bare α-Al2O3(0001), reaction WCl5 → WCl4* + Cl* (dissociative adsorption), 1.37 nm² cell
functional: r²SCAN+rVV10
TS bond length of the new W-O bond: 2.10 Å
TS bond length of the new Cl-Al bond: 2.11 Å
saddle-point distance R(W···Cl) of the bond broken in the reaction: 3.23 Å